Computed values

ordered Cs1.5Rb0.5CuP (space group Pm), neutral copper-on-phosphorus antisite defect (10-fold site), 32-atom cell, μi = μi(pure element) by mBEEF (remark: doubtful: it includes the strain energy of another functional's geometry) → ΔEf 3.50 eV
Ti2W (space group I4/mmm), neutral boron interstitial, supercell size: 27 atoms, chemical potential limit: Ti-rich by mBEEF (remark: doubtful: it includes the strain energy of another functional's geometry) → ΔEf 0.05 eV
KBiSSe (space group R3m), neutral sulfur vacancy, 28-atom cell, μi = μi(pure element) by PBEsol → ΔEf 2.23 eV
Ti4RuNi3Si4 (space group Pm), neutral silicon vacancy (site 4 of 4), 24-atom cell, μi = μi(pure element) by r2SCAN → ΔEf 3.72 eV
Nb5B2As (space group Fmmm), neutral hydrogen interstitial, 32-atom cell, μi = μi(pure element) by rev-vdW-DF2 (remark: doubtful: it includes the strain energy of another functional's geometry) → ΔEf -0.59 eV
Ru2NiCu (space group P4/mmm), neutral copper vacancy, 36-atom cell, μi = μi(pure element) by HSE06 (remark: doubtful: it includes the strain energy of another functional's geometry) → ΔEf 1.61 eV
CaAgBi (space group Cmc21), neutral Ag vacancy, 24-atom cell, from the pure elements by r2SCAN → ΔEf 0.12 eV
TiSn3S7Se (space group R3m), neutral S vacancy (site 3 of 3), 24-atom cell, from the pure elements by PET-OMAD-S (machine-learned potential) → ΔEf 1.30 eV
Hf2RuAl3 (space group R-3m), neutral aluminum vacancy, 24-atom cell, μi = μi(pure element) by PBEsol → ΔEf 2.72 eV
Sn7Ge4Si (space group P3m1), neutral silicon-on-germanium antisite defect (site 1 of 4), 36-atom cell, μi = μi(pure element) by SevenNet-0 (machine-learned potential) → ΔEf 0.27 eV
Ti5In2 (space group C2/m), neutral titanium vacancy (site 2 of 3), supercell size: 28 atoms, chemical potential limit: Ti-rich by r2SCAN+D3(BJ)-ATM+SOC (remark: doubtful: it includes the strain energy of another functional's geometry) → ΔEf 2.27 eV
Ag14SnGe (space group Amm2), neutral Ag vacancy (site 4 of 7), 32-atom cell, from the pure elements by PBEsol → ΔEf 0.88 eV
CrAl (space group P4/nmm), neutral hydrogen interstitial, supercell size: 32 atoms, chemical potential limit: Al-rich by PBEsol → ΔEf -0.08 eV
Ca6Ag16N (space group Im-3m), neutral C interstitial, 46-atom cell, from the pure elements by LDA (remark: doubtful: it includes the strain energy of another functional's geometry) → ΔEf 0.97 eV
Y3Fe2B2N3 (space group I4/mmm), neutral B vacancy, 50-atom cell, from the pure elements by HSE06 (remark: doubtful: it includes the strain energy of another functional's geometry) → ΔEf 2.17 eV
HgZn5S3Se3 (space group Pmm2), neutral selenium vacancy (site 1 of 3), 24-atom cell, μi = μi(pure element) by HSE06 (remark: doubtful: it includes the strain energy of another functional's geometry) → ΔEf 1.90 eV
Ni3Au3InSn5 (space group P3m1), neutral Au-on-Ni antisite (site 2 of 3), 36-atom cell, from the pure elements by r2SCAN → ΔEf 0.52 eV
PbBiVO5 (space group P-1), neutral Bi-on-V antisite, 32-atom cell, from the pure elements by r2SCAN+rVV10 → ΔEf 7.71 eV
Ti5MoC4Si2 (space group P3m1), neutral Si vacancy (next to 6 Ti), 48-atom cell, from the pure elements by PBEsol → ΔEf 2.57 eV
C49-titanium disilicide, neutral silicon vacancy (8-fold site), supercell size: 30 atoms, chemical potential limit: Ti-rich by OFR2 (remark: doubtful: it includes the strain energy of another functional's geometry) → ΔEf 0.45 eV
LiCNS (space group Pnma), neutral carbon-on-sulfur antisite defect, 32-atom cell, μi = μi(pure element) by SCAN (remark: doubtful: it includes the strain energy of another functional's geometry) → ΔEf 4.36 eV
Pt2NiSi4 (space group R-3m), neutral Pt-on-Si antisite (9-fold site), 28-atom cell, from the pure elements by r2SCAN+SOC → ΔEf 0.39 eV
In5Ga2P2As5 (space group Imm2), neutral Ga vacancy, 28-atom cell, from the pure elements by PBEsol → ΔEf 3.43 eV
AuAl (space group P4/nmm), neutral carbon interstitial, supercell size: 32 atoms, chemical potential limit: Al-rich by r2SCAN+SOC (remark: doubtful: it includes the strain energy of another functional's geometry) → ΔEf 2.49 eV